SrNi4O8 (space group R-3m)
functional: r2SCAN meta-GGA
E_f: -1.4 eV per atom

anti-K2NiF4-type Bi2Ca4O
functional: r2SCAN meta-GGA
calculated direct band gap: 1.478 eV